First-principles data

MgFeRhO$_4$ [#91]; r2SCAN+U shifted to the HSE06 gap; refractive index at 589 nm (across c) 2.34; refractive index at 589 nm (along c) 2.35
La2MgN2Cl2 [I4/mmm]; r2SCAN shifted to the HSE06 gap; refractive index at 589 nm (across c) 2.42; refractive index at 589 nm (along c) 2.49
SBr$_3$Cl [#31]; r2SCAN+rVV10 shifted to the HSE06 gap; refractive index at 589 nm (along a) 3.05; refractive index at 589 nm (along b) 2.00; refractive index at 589 nm (along c) 2.56
Li$_2$NpZrO$_6$ [#146]; r2SCAN shifted to the HSE06 gap; refractive index at 589 nm (across c) 2.16; refractive index at 589 nm (along c) 2.19
FeI$_3$Br$_4$ [#44]; r2SCAN+U+rVV10 shifted to the HSE06 gap; refractive index at 589 nm (along a) 2.04; refractive index at 589 nm (along b) 3.05; refractive index at 589 nm (along c) 2.95
C$_{10}$H$_{12}$O$_4$N$_2$ [#2]; r2SCAN+rVV10 shifted to the HSE06 gap; refractive index at 589 nm (at 40° from c) 1.52; refractive index at 589 nm (at 44° from a) 1.83; refractive index at 589 nm (at 36° from b) 1.86
GdAgSe$_2$ [#109]; r2SCAN+rVV10 shifted to the HSE06 gap; refractive index at 589 nm (across c) 3.24; refractive index at 589 nm (along c) 3.02
C14H12Br2CoO6 [C2/c]; r2SCAN+rVV10 shifted to the HSE06 gap; refractive index at 589 nm (at 33° from c) 1.75; refractive index at 589 nm (along b) 1.78; refractive index at 589 nm (at 19° from a) 2.12
AcCuZr2N4 [Cmcm]; r2SCAN shifted to the HSE06 gap; refractive index at 589 nm (along a) 3.21; refractive index at 589 nm (along b) 2.96; refractive index at 589 nm (along c) 3.24
Li3BiO(OH)4·2H2O [P-1]; r2SCAN shifted to the HSE06 gap with spin–orbit coupling; refractive index at 589 nm (at 15° from c) 1.75; refractive index at 589 nm (at 15° from a) 1.79; refractive index at 589 nm (at 19° from b) 1.82
pachnolite (NaCaAlF$_6$·H$_2$O); r2SCAN shifted to the HSE06 gap; refractive index at 589 nm (along b) 1.42; refractive index at 589 nm (at 53° from c) 1.42; refractive index at 589 nm (at 16° from a) 1.43 [expt.: refractive index 1.413 (pachnolite, single crystal, at 589 nm, optically anisotropic)]
Sr$_4$(CN$_2$)N$_2$ [#62]; r2SCAN shifted to the HSE06 gap; refractive index at 589 nm (along a) 2.44; refractive index at 589 nm (along b) 2.30; refractive index at 589 nm (along c) 2.34
C$_2$H$_{12}$F$_6$N$_2$Si [#58]; r2SCAN+rVV10 shifted to the HSE06 gap; refractive index at 589 nm (along a) 1.40; refractive index at 589 nm (along b) 1.41; refractive index at 589 nm (along c) 1.40
Rb$_2$UOS$_3$ [#71]; r2SCAN+rVV10 shifted to the HSE06 gap; refractive index at 589 nm (along a) 2.35; refractive index at 589 nm (along b) 3.31; refractive index at 589 nm (along c) 2.95
Ag$_2$MgGeTe$_4$ [#121]; r2SCAN+rVV10 shifted to the HSE06 gap; refractive index at 589 nm (across c) 2.71; refractive index at 589 nm (along c) 3.16
LiCmOSe [#129]; r2SCAN shifted to the HSE06 gap; refractive index at 589 nm (across c) 2.50; refractive index at 589 nm (along c) 2.39
CdMn$_5$Br$_{12}$ [#12]; r2SCAN+U+rVV10 shifted to the HSE06 gap; refractive index at 589 nm (perpendicular to the ab plane) 1.97; refractive index at 589 nm (along a) 2.02; refractive index at 589 nm (along b) 2.02
CeZnN2 [R-3m]; r2SCAN shifted to the HSE06 gap; refractive index at 589 nm (across c) 2.82; refractive index at 589 nm (along c) 2.85
kesterite-type Cu$_2$ZnGeSe$_4$; r2SCAN shifted to the HSE06 gap; refractive index at 589 nm (across c) 4.16; refractive index at 589 nm (along c) 3.74
CeI2Br6 [C2/c]; r2SCAN+rVV10 shifted to the HSE06 gap; refractive index at 589 nm (along a) 1.93; refractive index at 589 nm (along b) 2.35; refractive index at 589 nm (perpendicular to the ab plane) 2.41
Na2Pb3US6 [C2/m]; r2SCAN+rVV10 shifted to the HSE06 gap; refractive index at 589 nm (at 7° from a) 2.62; refractive index at 589 nm (along b) 2.63; refractive index at 589 nm (nearly perpendicular to the ab plane) 2.77
C8H23Cl2N3V [Cc]; r2SCAN+rVV10 shifted to the HSE06 gap; refractive index at 589 nm (along a) 1.56; refractive index at 589 nm (perpendicular to the ab plane) 1.58; refractive index at 589 nm (along b) 1.68
TlPbScCl$_6$ [#163]; r2SCAN+rVV10 shifted to the HSE06 gap; refractive index at 589 nm (across c) 1.97; refractive index at 589 nm (along c) 1.90
Li$_4$MnSi$_2$S$_7$ [#9]; r2SCAN shifted to the HSE06 gap; refractive index at 589 nm (at 22° from c) 2.08; refractive index at 589 nm (along b) 2.10; refractive index at 589 nm (at 27° from a) 2.11